With r²SCAN, we obtain for an O atom (bonded to 1 In, 1 Ga and 1 Zn; 3.40 Å from the defect) at an O vacancy (charge 0; the missing O was bonded to 1 Ga and 2 Zn; nearest metals Ga at 1.4 Å, Zn at 1.8 Å, Zn at 1.9 Å, Ga at 2.9 Å and Ga at 3.0 Å) in amorphous InGaZnO4 (cooled at 3 K/ps) (remark: such values missed their lab check; a learned potential made the glass) a nuclear quadrupole coupling constant C_Q of ¹⁷O of -4.74 MHz and an electric-field-gradient (EFG) asymmetry η of 0.74.